Computed values

O vacancy in a Ti3AlC(001)/monoclinic HfO2(001)/Ti3AlC(001) stack, distance to the outermost electrode plane 2.0 Å, interface 2, neighbours: 1 Al, 2 Hf, sheet density 7.5×10¹³ cm⁻² by HSE06 (remark: one site in one model; includes a false magnetism of the electrode; far spins add noise; not checked against measurements) => defect formation energy for electrons exchanged with the electrode Fermi level, with respect to O2 molecules 5.59 eV, ΔE(O at this site → O interstitial inside the metal electrode), negative if downhill 1.60 eV, energy change on transferring O from this site to a pre-existing C vacancy in the gate metal (negative if favorable) 0.33 eV, reaction energy for moving this site's oxygen atom to the nearer interface (negative = exothermic) 0.28 eV
interstitial O in a stack of amorphous Al2O3 sandwiched between Mo(110) electrodes, with an excess of 6.2 O per nm², at interface 2, 1.1 Å away from the last atomic plane of the electrode, 8.9×10¹³ cm⁻² by PBEsol (remark: one site in one model; not checked against measurements) => defect formation energy for electrons exchanged with the electrode Fermi level, with respect to O2 molecules -4.06 eV
an O vacancy in a stack of amorphous Al2O3 between TaN(001) electrodes with 4.8 more O per nm², 2.0 Å from the electrode's outer plane at interface 2, at a site bonded to 1 Al + 1 Ta, 8.0×10¹³ per cm² by LAK (remark: one site in one model; only metastable here; includes a wider rearrangement of the stack; not checked against measurements) => defect formation energy for electrons exchanged with the electrode Fermi level, with respect to O2 molecules 6.09 eV, ΔE(O at this site → O interstitial inside the metal electrode), negative if downhill 4.63 eV, reaction energy for moving this site's oxygen atom to the nearer interface (negative = exothermic) 2.95 eV
Cl on O's site in a stack of monoclinic ZrO2(010) between TiN(001) electrodes, 2.3 Å from the electrode's outer plane at interface 1, at a site bonded to 1 Ti + 2 Zr, 9.2×10¹³ per cm² by LAK (remark: one site in one model; includes another atom's leaving its site; not checked against measurements) => E^f at E_F of the metal electrode, vs. Cl2 and O2 molecules 4.58 eV
O interstitial in a stack of monoclinic HfO2(010) between two Mo(110) electrodes, within the electrode, d = 3.4 Å from interface 1, 9.4×10¹³ cm^-2 by PBEsol (remark: one site in one model; not checked against measurements) => defect formation energy for electrons exchanged with the electrode Fermi level, with respect to O2 molecules -0.87 eV
interstitial nitrogen in a monoclinic HfO2(010) stack between TiN(001) electrodes, at interface 1, 2.1 Å away from the last atomic plane of the electrode, 9.4×10¹³ cm⁻² by HSE06 (remark: one site in one model; the defect moves or rebonds away from this site; includes a wider rearrangement of the stack; not checked against measurements) => defect formation energy for electrons exchanged with the electrode Fermi level, with respect to N2 molecules -3.36 eV
an O vacancy in a stack of orthorhombic Hf0.5Zr0.5O2 between W(001) electrodes, 6.8 Å from the electrode's outer plane at interface 1, in the orthorhombic Hf0.5Zr0.5O2, at a site bonded to 2 Hf + 1 Zr, 7.5×10¹³ per cm² by LAK (remark: one site in one model; not checked against measurements) => defect formation energy for electrons exchanged with the electrode Fermi level, with respect to O2 molecules 6.44 eV, ΔE(O at this site → O interstitial inside the metal electrode), negative if downhill 6.44 eV, reaction energy for moving this site's oxygen atom to the nearer interface (negative = exothermic) 1.68 eV
interstitial O in a stack of amorphous SiO2 sandwiched between W(110) electrodes, with an excess of 1.8 O per nm², 8.6 Å off the electrode's outermost plane at interface 2, located in a-SiO2, 8.8×10¹³ per cm² by r2SCAN (remark: one site in one model; a lone defect's would differ; only one void was searched; not checked against measurements) => defect formation energy for electrons exchanged with the electrode Fermi level, with respect to O2 molecules 0.79 eV